Compound; Space group; Case; Theory; Remark; Result; experiment
PdYBC; -; (100)-oriented film, roughly 9 angstroms thick, using the ordered phase's crystallographic axes; DFT-r2SCAN; -; computed band-gap energy 0.0 eV; -
InPt4Sc3; R-3m, #166; (10-10) face, 4.0 Å thick layer; HSE12s; -; density of electronic states g(E) within roughly 0.2 eV on either side of the Fermi level 0.464 states/eV per atom; -
UOTe; P4/nmm, #129; -; OFR2; -; largest local spin magnetic moment μ_spin 2.001 μ_B; ordered moment 2 μB (PbFCl type, for U)
Sr3YPd8; Cm; neutral Pd vacancy (site 1 of 4), 36-atom cell, from the pure elements; PET-OMAD-S (machine-learned potential); -; formation enthalpy 1.8 eV; -
Hf3Zr3C2P2; Cm; -; r2SCAN+SOC; -; computed band-gap energy 0.0 eV; -
Zr3C2S; P63/mmc; -; DFT-r2SCAN; -; "lattice parameter a 3.411 Å; lattice parameter c 17.55 Å"; -
stannite SnCu2MgSe4; -; neutral vacancy on the Se sublattice (V_Se), 32-atom simulation cell, with respect to the elemental phases; DFT-PBEsol; -; formation enthalpy 1.5 eV; -
Re2HfS3Se2Te; Cm, #8; -; DFT (LDA); doubtful: it includes the strain energy of another functional's geometry; formation energy per atom -0.7 eV per atom; -
AgNi2Si; P4/mmm, #123; -; DFT-PBEsol; -; bulk modulus 176 GPa; -
NiCoMn2Ba2P4; C222, #21; -; SOGGA11; -; formation energy per atom -1.0 eV per atom; -
TaK3SeTe3; R3m, #160; substitutional Ti impurity at the Ta site (Ti_Ta), substituted fraction x = 1/4; DFT-HSE06; -; "computed width of the largest electronic gap close to EF 1.994 eV; computed electronic gap between occupied and empty levels 0.000 eV"; -
NiIr3; Pmmm, #47; (110) face, 6.5 Å thick layer; DFT-HSE06; -; computed band-gap energy 0.0 eV; -